Simulation summary

According to PET-OMAD-S (machine-learned potential), LuTaGe4 (Amm2, no. 38) has a formation energy per atom of -0.42 eV atom⁻¹.
At the r²SCAN level, barium triselenide (Cmcm, no. 63) shows a directional harmonic mean hole mass ⟨1/m_h*⟩⁻¹ of 0.413 mₑ, a G_H of 8.53 GPa, an aggregate Young's modulus Y (VRH) of 22.45 GPa, a Poisson's ratio (Voigt–Reuss–Hill average) of 0.315 and a longitudinal acoustic velocity (polycrystalline average) of 2.641 km s⁻¹.
According to r²SCAN, monoclinic gallium(III) sulfide (Cc, no. 9) (pressure: 8 GPa) has a softest optical mode frequency at q = 0 (negative if unstable) of 70.86 cm^-1, an average ε_∞ of 6.102 and a static refractive index n(0) averaged over directions of 2.470. In experiments on Ga2S3 (γ, F-43m) at ambient pressure, the electronic permittivity is 5.8 (298 K, infrared reflectivity).
At the r²SCAN+D3(BJ) level, In2Ga6Se7S (P3m1, no. 156) ((0001) plane strained biaxially by +1%) shows a softest optical mode frequency at q = 0 (negative if unstable) of 11.69 cm^-1.